Relaxed structures from a DFT study of Cr on Ga's site at the threading edge (a-type) dislocation in GaN (P63mc)

They can include metastable forms and reference structures, such as a clean host or a free molecule. Learned potentials proposed many of the starting structures, and made any amorphous part.

The defect in the dipole's cell (CrGa339N340, charge -2, net moment 3 μB), relaxed in r2SCAN:
680
Lattice="27.1075 0 -0.0001 1.6682 27.6389 -0.0003 0 0 10.3674" pbc="T T T"
Ga 19.479 0.155 0.002
Ga 22.827 0.185 0.007
Ga 16.098 0.3 0.002
Ga 26.237 0.368 0.008
Ga 12.697 0.514 0.003
Ga 2.543 0.566 0.006
Ga 5.941 0.727 0.003
Ga 9.305 0.706 0.003
Ga 17.846 2.925 -0.001
Ga 21.152 2.885 0.001
Ga 24.472 2.949 0.001
Ga 0.74 3.112 0
Ga 13.764 17.236 0
Ga 4.541 17.358 0.002
Ga 7.63 17.414 0.002
Ga 10.716 17.371 0.002
Ga 26.918 19.914 0.003
Ga 15.429 19.967 0
Ga 2.919 20.071 0.005
Ga 12.336 20.105 0.003
Ga 6.058 20.162 0.004
Ga 9.205 20.173 0.004
Ga 28.252 22.724 0.011
Ga 14.123 22.786 -0.001
Ga 4.392 22.858 0.005
Ga 7.634 22.919 0.004
Ga 10.873 22.895 0.003
Ga 22.83 25.007 0.014
Ga 19.371 25.154 0.004
Ga 26.299 25.25 0.018
Ga 15.954 25.383 0.002
Ga 2.603 25.468 0.008
Ga 5.96 25.61 0.005
Ga 9.276 25.647 0.004
Ga 12.593 25.565 0.002
Ga 25.019 22.451 0.109
N 23.847 19.799 1.848
N 18.038 8.43 1.947
N 21.162 8.377 1.946
N 24.294 8.421 1.945
N 14.951 8.577 1.945
N 27.398 8.563 1.943
N 3.313 8.798 1.931
N 11.934 8.791 1.935
N 6.136 9.197 1.87
N 9.114 9.188 1.873
N 19.635 11.176 1.936
N 22.7 11.165 1.934
N 16.605 11.326 1.94
N 25.749 11.287 1.935
N 1.628 11.535 1.936
N 13.615 11.541 1.938
N 4.571 11.823 1.919
N 10.681 11.821 1.921
N 7.628 11.936 1.917
N 21.165 13.907 1.917
N 24.2 13.989 1.92
N 18.165 14.064 1.93
N 15.191 14.3 1.939
N 27.157 14.287 1.936
N 3.037 14.513 1.934
N 12.215 14.524 1.936
N 6.086 14.649 1.933
N 9.171 14.653 1.934
N 22.67 16.603 1.872
N 19.704 16.763 1.906
N 25.571 17.047 1.937
N 16.764 17.055 1.936
N 1.483 17.231 1.937
N 13.769 17.257 1.942
N 4.537 17.371 1.943
N 7.63 17.426 1.943
N 10.721 17.387 1.943
N 21.241 19.425 1.882
N 18.416 19.793 1.925
N 26.945 19.94 1.941
N 15.409 19.983 1.941
N 2.924 20.076 1.95
N 12.329 20.113 1.948
N 19.477 0.137 1.972
N 22.822 0.167 1.975
N 16.101 0.271 1.969
N 26.245 0.35 1.97
N 2.545 0.532 1.97
N 12.7 0.48 1.968
N 5.942 0.698 1.974
N 9.305 0.678 1.974
N 17.846 2.907 1.964
N 21.149 2.871 1.964
N 24.469 2.928 1.966
N 14.499 3.047 1.964
N 0.743 3.085 1.964
N 4.162 3.279 1.967
N 11.096 3.255 1.968
N 7.632 3.467 1.987
N 19.534 5.619 1.958
N 22.78 5.62 1.957
N 16.282 5.7 1.959
N 26.051 5.705 1.958
N 2.266 5.877 1.957
N 12.985 5.866 1.959
N 9.579 6.138 1.969
N 5.686 6.152 1.964
N 6.059 20.164 1.951
N 9.203 20.176 1.951
N 20.797 22.315 1.965
N 25.033 22.549 1.979
N 17.406 22.591 1.957
N 28.262 22.714 1.961
N 4.397 22.847 1.96
N 14.12 22.776 1.957
N 7.635 22.909 1.96
N 10.872 22.885 1.959
N 22.82 24.998 1.988
N 19.371 25.123 1.974
N 26.322 25.269 1.976
N 2.612 25.443 1.968
N 15.953 25.355 1.965
N 12.594 25.542 1.966
N 5.962 25.586 1.967
N 9.277 25.625 1.967
Ga 22.705 18.378 2.492
Ga 25.427 18.95 2.541
Ga 19.491 1.993 2.594
Ga 22.816 2.018 2.595
Ga 16.142 2.117 2.593
Ga 26.196 2.181 2.596
Ga 12.752 2.325 2.596
Ga 2.494 2.37 2.598
Ga 9.328 2.542 2.604
Ga 5.927 2.56 2.605
Ga 21.156 4.714 2.592
Ga 17.888 4.753 2.591
Ga 24.435 4.771 2.592
Ga 0.65 4.918 2.589
Ga 14.589 4.889 2.589
Ga 4.042 5.12 2.58
Ga 11.216 5.1 2.584
Ga 7.638 5.338 2.646
Ga 16.443 7.541 2.593
Ga 19.584 7.46 2.592
Ga 22.743 7.461 2.592
Ga 25.896 7.544 2.591
Ga 1.902 7.698 2.59
Ga 13.347 7.692 2.592
Ga 4.919 7.918 2.579
Ga 10.329 7.906 2.585
Ga 21.166 10.211 2.589
Ga 18.079 10.266 2.591
Ga 24.26 10.257 2.589
Ga 15.04 10.419 2.591
Ga 27.319 10.401 2.589
Ga 3.203 10.637 2.583
Ga 12.045 10.631 2.585
Ga 6.123 10.973 2.586
Ga 9.128 10.966 2.587
Ga 19.63 13 2.584
Ga 22.705 12.99 2.58
Ga 25.756 13.119 2.584
Ga 16.613 13.163 2.587
Ga 1.614 13.381 2.584
Ga 13.632 13.383 2.588
Ga 4.593 13.627 2.59
Ga 10.66 13.627 2.591
Ga 7.628 13.729 2.589
Ga 21.157 15.713 2.567
Ga 24.233 15.807 2.569
Ga 18.161 15.89 2.58
Ga 15.205 16.144 2.587
Ga 27.139 16.144 2.579
Ga 3.041 16.338 2.59
Ga 12.21 16.349 2.592
Ga 6.093 16.463 2.593
Ga 9.165 16.468 2.593
Ga 19.743 18.573 2.563
Ga 16.853 18.9 2.586
Ga 1.405 19.063 2.589
Ga 13.833 19.092 2.591
Ga 4.507 19.198 2.593
Ga 10.749 19.215 2.593
Ga 7.631 19.252 2.594
Ga 22.215 20.988 2.556
Ga 18.981 21.563 2.574
Ga 15.703 21.8 2.583
Ga 26.642 21.757 2.569
Ga 2.799 21.905 2.588
Ga 12.464 21.942 2.59
Ga 6.026 21.995 2.593
Ga 9.244 22.008 2.593
Ga 21.057 24.156 2.59
Ga 24.645 24.264 2.587
Ga 17.599 24.415 2.588
Ga 28.062 24.528 2.589
Ga 14.228 24.609 2.59
Ga 4.317 24.678 2.594
Ga 7.626 24.747 2.595
Ga 10.915 24.724 2.593
Ga 22.821 26.875 2.595
Ga 19.429 26.975 2.593
Ga 26.245 27.082 2.593
Ga 16.021 27.192 2.593
Ga 2.549 27.271 2.597
Ga 5.942 27.43 2.597
Ga 12.63 27.389 2.595
Ga 9.286 27.476 2.596
Ga 7.621 8.475 2.692
N 22.71 18.34 4.431
N 17.894 4.765 4.55
N 24.429 4.788 4.549
N 0.633 4.937 4.546
N 14.605 4.902 4.547
N 4.006 5.135 4.537
N 11.248 5.113 4.542
N 16.454 7.535 4.537
N 19.586 7.459 4.54
N 22.739 7.461 4.539
N 25.885 7.541 4.536
N 1.876 7.688 4.527
N 13.373 7.679 4.531
N 4.868 7.897 4.503
N 10.378 7.881 4.51
N 7.621 8.175 4.478
N 21.164 10.201 4.531
N 24.263 10.245 4.53
N 18.073 10.253 4.532
N 15.036 10.4 4.532
N 27.325 10.383 4.529
N 3.207 10.621 4.522
N 12.043 10.614 4.525
N 6.138 10.927 4.504
N 9.115 10.92 4.506
N 19.619 12.982 4.52
N 22.709 12.972 4.518
N 16.6 13.142 4.528
N 25.775 13.094 4.521
N 1.632 13.358 4.527
N 13.619 13.362 4.53
N 4.611 13.604 4.522
N 10.646 13.604 4.524
N 7.63 13.708 4.518
N 21.149 15.687 4.493
N 24.254 15.771 4.498
N 18.149 15.87 4.516
N 15.194 16.12 4.531
N 27.161 16.112 4.525
N 3.058 16.318 4.531
N 12.2 16.33 4.534
N 6.101 16.45 4.532
N 9.163 16.454 4.532
N 19.739 18.55 4.483
N 16.857 18.876 4.529
N 25.476 18.888 4.51
N 1.42 19.048 4.538
N 13.833 19.076 4.539
N 4.515 19.191 4.541
N 7.634 19.246 4.542
N 10.75 19.206 4.541
N 22.213 21.063 4.522
N 18.989 21.574 4.547
N 26.687 21.743 4.537
N 15.708 21.802 4.549
N 2.806 21.908 4.549
N 12.467 21.945 4.55
N 19.492 2.015 4.559
N 22.818 2.044 4.56
N 16.145 2.141 4.557
N 26.191 2.211 4.557
N 12.761 2.349 4.559
N 2.485 2.398 4.56
N 5.923 2.586 4.576
N 9.334 2.564 4.575
N 21.157 4.728 4.55
N 7.645 5.354 4.598
N 6.029 22.001 4.551
N 9.247 22.012 4.55
N 21.054 24.194 4.569
N 24.627 24.342 4.561
N 17.6 24.441 4.556
N 14.228 24.629 4.556
N 28.066 24.56 4.561
N 4.319 24.7 4.559
N 10.915 24.738 4.557
N 7.628 24.762 4.557
N 22.822 26.905 4.571
N 19.427 27.006 4.563
N 26.242 27.125 4.562
N 16.021 27.221 4.558
N 2.548 27.305 4.561
N 12.63 27.412 4.563
N 5.944 27.456 4.564
N 9.287 27.497 4.564
Ga 22.681 16.609 5.143
Ga 21.294 19.406 5.109
Ga 19.477 0.16 5.187
Ga 22.825 0.195 5.191
Ga 16.1 0.299 5.185
Ga 26.245 0.382 5.193
Ga 12.699 0.512 5.186
Ga 2.544 0.566 5.19
Ga 5.942 0.73 5.192
Ga 9.303 0.709 5.191
Ga 17.846 2.926 5.183
Ga 21.151 2.888 5.185
Ga 24.472 2.953 5.185
Ga 0.74 3.115 5.185
Ga 14.5 3.073 5.182
Ga 4.154 3.321 5.187
Ga 11.101 3.294 5.185
Ga 7.632 3.509 5.202
Ga 19.536 5.627 5.181
Ga 22.78 5.63 5.181
Ga 16.286 5.707 5.178
Ga 26.047 5.717 5.177
Ga 2.252 5.888 5.171
Ga 12.995 5.873 5.171
Ga 5.62 6.186 5.184
Ga 9.62 6.162 5.177
Ga 18.038 8.423 5.182
Ga 21.163 8.374 5.181
Ga 24.295 8.417 5.181
Ga 14.953 8.561 5.182
Ga 27.397 8.552 5.18
Ga 3.307 8.78 5.174
Ga 11.937 8.768 5.177
Ga 6.18 9.118 5.172
Ga 9.068 9.108 5.174
Ga 19.631 11.166 5.18
Ga 22.705 11.157 5.178
Ga 16.596 11.309 5.181
Ga 25.761 11.274 5.179
Ga 1.642 11.514 5.176
Ga 13.603 11.516 5.179
Ga 4.595 11.785 5.179
Ga 10.655 11.782 5.181
Ga 7.628 11.9 5.174
Ga 21.166 13.898 5.172
Ga 18.157 14.049 5.176
Ga 24.216 13.976 5.173
Ga 15.177 14.276 5.179
Ga 27.173 14.265 5.174
Ga 3.055 14.489 5.181
Ga 12.197 14.497 5.183
Ga 6.094 14.627 5.182
Ga 9.162 14.63 5.182
Ga 19.712 16.753 5.167
Ga 16.762 17.032 5.177
Ga 25.581 17.016 5.16
Ga 1.489 17.213 5.184
Ga 13.762 17.236 5.184
Ga 4.542 17.358 5.186
Ga 7.63 17.413 5.186
Ga 10.715 17.371 5.186
Ga 23.857 19.663 5.232
Ga 18.453 19.768 5.178
Ga 26.929 19.918 5.191
Ga 15.427 19.967 5.184
Ga 2.919 20.07 5.19
Ga 12.335 20.105 5.187
Ga 6.057 20.161 5.189
Ga 9.204 20.173 5.188
Ga 20.828 22.319 5.163
Ga 17.424 22.6 5.173
Ga 28.261 22.729 5.196
Ga 14.128 22.786 5.182
Ga 4.39 22.859 5.19
Ga 7.633 22.919 5.188
Ga 10.874 22.895 5.186
Ga 22.822 25.027 5.203
Ga 19.375 25.15 5.186
Ga 26.329 25.31 5.21
Ga 15.957 25.381 5.185
Ga 2.608 25.471 5.193
Ga 5.962 25.61 5.19
Ga 9.276 25.648 5.189
Ga 12.594 25.565 5.187
Ga 25.182 22.667 5.294
N 21.248 19.411 7.024
N 17.849 2.905 7.148
N 21.149 2.869 7.148
N 24.466 2.925 7.149
N 14.507 3.044 7.148
N 0.734 3.079 7.149
N 19.537 5.619 7.141
N 22.776 5.62 7.141
N 16.297 5.7 7.141
N 26.035 5.704 7.14
N 2.214 5.873 7.14
N 13.032 5.863 7.142
N 9.762 6.127 7.131
N 5.478 6.155 7.125
N 18.042 8.431 7.13
N 21.162 8.377 7.13
N 24.289 8.422 7.129
N 14.961 8.58 7.129
N 27.386 8.565 7.126
N 3.289 8.813 7.112
N 11.952 8.802 7.116
N 6.167 9.146 7.081
N 9.08 9.135 7.084
N 19.635 11.177 7.119
N 22.7 11.165 7.117
N 16.606 11.328 7.124
N 25.747 11.288 7.119
N 1.627 11.539 7.119
N 13.616 11.544 7.122
N 4.587 11.805 7.108
N 10.664 11.803 7.111
N 7.628 11.923 7.099
N 21.165 13.906 7.1
N 24.2 13.987 7.103
N 18.166 14.065 7.113
N 15.191 14.301 7.122
N 27.158 14.284 7.118
N 3.043 14.506 7.119
N 12.209 14.518 7.121
N 6.089 14.644 7.117
N 9.169 14.647 7.118
N 22.671 16.602 7.055
N 19.707 16.765 7.093
N 25.576 17.034 7.106
N 16.764 17.056 7.119
N 1.486 17.227 7.123
N 13.767 17.255 7.126
N 4.538 17.369 7.127
N 7.63 17.424 7.127
N 10.72 17.385 7.127
N 18.417 19.793 7.112
N 26.941 19.924 7.122
N 15.408 19.982 7.125
N 2.925 20.076 7.133
N 12.328 20.112 7.132
N 6.059 20.163 7.135
N 9.203 20.176 7.134
N 20.767 22.325 7.132
N 25.034 22.528 7.112
N 17.395 22.595 7.134
N 28.257 22.706 7.14
N 4.396 22.847 7.143
N 14.116 22.778 7.14
N 7.635 22.91 7.143
N 10.87 22.887 7.142
N 15.951 25.354 7.148
N 12.592 25.546 7.15
N 19.478 0.134 7.157
N 22.821 0.162 7.158
N 16.102 0.268 7.152
N 26.24 0.342 7.155
N 2.54 0.526 7.153
N 12.703 0.476 7.151
N 5.945 0.714 7.161
N 9.303 0.692 7.16
N 11.116 3.249 7.153
N 4.142 3.274 7.153
N 7.636 3.529 7.18
N 23.866 19.769 7.154
N 22.816 24.988 7.174
N 19.367 25.123 7.156
N 26.315 25.256 7.166
N 2.609 25.438 7.151
N 5.964 25.59 7.151
N 9.277 25.631 7.152
Ga 22.678 18.358 7.73
Ga 19.749 18.576 7.75
Ga 19.493 1.99 7.778
Ga 22.815 2.014 7.78
Ga 16.146 2.115 7.777
Ga 26.191 2.174 7.781
Ga 12.76 2.318 7.78
Ga 2.487 2.363 7.782
Ga 5.931 2.592 7.783
Ga 9.327 2.569 7.783
Ga 21.156 4.713 7.777
Ga 17.895 4.751 7.776
Ga 24.427 4.768 7.776
Ga 0.626 4.915 7.776
Ga 14.611 4.886 7.775
Ga 3.976 5.116 7.777
Ga 11.279 5.093 7.778
Ga 7.674 5.473 7.805
Ga 16.449 7.54 7.776
Ga 19.585 7.46 7.776
Ga 22.741 7.46 7.776
Ga 25.889 7.543 7.775
Ga 1.887 7.698 7.772
Ga 13.359 7.692 7.774
Ga 4.88 7.916 7.76
Ga 10.361 7.901 7.763
Ga 7.617 8.159 7.831
Ga 21.166 10.211 7.773
Ga 18.079 10.267 7.775
Ga 24.259 10.257 7.773
Ga 15.04 10.421 7.774
Ga 27.318 10.403 7.772
Ga 3.201 10.641 7.768
Ga 12.046 10.634 7.77
Ga 6.145 10.92 7.762
Ga 9.106 10.913 7.764
Ga 19.63 13 7.768
Ga 22.705 12.989 7.765
Ga 25.757 13.118 7.768
Ga 16.613 13.165 7.771
Ga 1.616 13.38 7.77
Ga 13.632 13.384 7.772
Ga 4.601 13.613 7.772
Ga 10.652 13.613 7.773
Ga 7.629 13.714 7.772
Ga 21.157 15.709 7.755
Ga 24.234 15.802 7.756
Ga 18.162 15.892 7.764
Ga 15.205 16.144 7.772
Ga 27.144 16.135 7.769
Ga 3.045 16.332 7.776
Ga 12.208 16.345 7.776
Ga 6.095 16.459 7.777
Ga 9.164 16.463 7.777
Ga 16.852 18.899 7.772
Ga 25.471 18.896 7.794
Ga 1.413 19.059 7.779
Ga 13.832 19.09 7.775
Ga 4.509 19.197 7.778
Ga 10.749 19.213 7.777
Ga 7.631 19.25 7.778
Ga 22.085 20.987 7.769
Ga 18.952 21.571 7.761
Ga 26.646 21.737 7.772
Ga 15.696 21.801 7.766
Ga 2.799 21.904 7.778
Ga 12.462 21.942 7.773
Ga 6.026 21.995 7.777
Ga 9.243 22.009 7.776
Ga 21.045 24.16 7.78
Ga 24.629 24.235 7.801
Ga 17.594 24.416 7.772
Ga 28.062 24.521 7.78
Ga 14.225 24.611 7.774
Ga 4.318 24.679 7.779
Ga 7.626 24.749 7.778
Ga 10.913 24.726 7.777
Ga 22.822 26.87 7.783
Ga 19.428 26.975 7.777
Ga 26.24 27.072 7.789
Ga 16.021 27.191 7.777
Ga 2.546 27.266 7.783
Ga 5.944 27.437 7.78
Ga 12.628 27.395 7.778
Ga 9.286 27.485 7.78
N 22.746 18.359 9.636
N 19.493 2.012 9.744
N 22.819 2.038 9.744
N 16.144 2.142 9.741
N 26.189 2.202 9.742
N 12.759 2.35 9.744
N 2.487 2.398 9.745
N 21.157 4.726 9.735
N 17.893 4.765 9.735
N 24.43 4.785 9.735
N 0.635 4.935 9.735
N 14.602 4.904 9.736
N 4.023 5.143 9.746
N 11.235 5.12 9.747
N 16.454 7.535 9.722
N 19.586 7.458 9.724
N 22.74 7.46 9.723
N 25.885 7.539 9.72
N 1.877 7.687 9.711
N 13.372 7.68 9.715
N 4.871 7.893 9.696
N 10.376 7.878 9.7
N 7.619 8.151 9.705
N 21.164 10.2 9.715
N 24.263 10.243 9.714
N 18.074 10.253 9.716
N 15.037 10.4 9.716
N 27.325 10.381 9.712
N 3.208 10.617 9.709
N 12.043 10.612 9.712
N 6.139 10.939 9.681
N 9.114 10.93 9.683
N 19.622 12.983 9.704
N 22.709 12.97 9.701
N 16.601 13.142 9.711
N 25.776 13.09 9.705
N 1.633 13.353 9.712
N 13.62 13.361 9.715
N 4.61 13.606 9.705
N 10.648 13.606 9.707
N 7.63 13.712 9.702
N 21.159 15.692 9.678
N 24.259 15.764 9.681
N 18.152 15.87 9.699
N 15.196 16.12 9.715
N 27.163 16.1 9.712
N 3.059 16.317 9.715
N 12.201 16.331 9.717
N 6.101 16.451 9.715
N 9.163 16.455 9.716
N 19.758 18.553 9.67
N 25.491 18.84 9.728
N 16.861 18.875 9.713
N 1.428 19.044 9.722
N 13.835 19.076 9.722
N 4.518 19.191 9.725
N 7.636 19.246 9.725
N 10.751 19.206 9.725
N 22.082 21.072 9.697
N 18.953 21.583 9.731
N 26.721 21.74 9.719
N 15.698 21.803 9.732
N 2.814 21.909 9.735
N 12.465 21.945 9.733
N 6.032 22.001 9.734
N 9.247 22.012 9.734
N 17.594 24.444 9.741
N 14.227 24.629 9.739
N 28.067 24.556 9.745
N 4.319 24.7 9.742
N 10.915 24.738 9.74
N 7.628 24.762 9.741
N 19.425 27.009 9.746
N 16.019 27.223 9.743
N 2.548 27.303 9.745
N 12.63 27.412 9.745
N 5.943 27.455 9.746
N 9.287 27.495 9.747
N 5.924 2.581 9.754
N 9.334 2.56 9.754
N 7.647 5.336 9.79
N 21.039 24.195 9.755
N 24.618 24.269 9.762
N 22.824 26.895 9.756
N 26.235 27.096 9.751
Cr 23.867 19.956 10.196
Ga 5.714 6.197 10.339
Ga 9.552 6.175 10.347
Ga 6.186 9.133 10.315
Ga 9.059 9.12 10.317
Ga 22.697 16.627 10.325
Ga 19.717 16.755 10.347
Ga 21.325 19.386 10.345
Ga 14.498 3.075 10.366
Ga 4.161 3.323 10.365
Ga 11.095 3.296 10.365
Ga 7.633 3.49 10.366
Ga 19.536 5.626 10.365
Ga 22.781 5.629 10.365
Ga 16.284 5.707 10.363
Ga 26.05 5.716 10.362
Ga 2.267 5.888 10.354
Ga 12.984 5.875 10.355
Ga 18.038 8.423 10.366
Ga 21.163 8.373 10.365
Ga 24.295 8.416 10.364
Ga 27.399 8.549 10.363
Ga 14.951 8.561 10.365
Ga 3.313 8.774 10.359
Ga 11.932 8.765 10.361
Ga 19.632 11.167 10.364
Ga 22.705 11.156 10.362
Ga 16.596 11.309 10.364
Ga 25.761 11.272 10.363
Ga 1.642 11.51 10.36
Ga 13.603 11.515 10.363
Ga 4.594 11.788 10.354
Ga 10.655 11.784 10.355
Ga 7.628 11.905 10.353
Ga 21.17 13.902 10.355
Ga 18.158 14.049 10.36
Ga 24.216 13.975 10.356
Ga 15.179 14.275 10.363
Ga 27.174 14.262 10.358
Ga 3.053 14.489 10.363
Ga 12.198 14.498 10.365
Ga 6.093 14.629 10.363
Ga 9.163 14.632 10.364
Ga 16.764 17.032 10.361
Ga 25.578 17.02 10.355
Ga 1.486 17.211 10.364
Ga 18.462 19.767 10.358
Ga 20.774 22.323 10.359
Ga 17.407 22.603 10.362
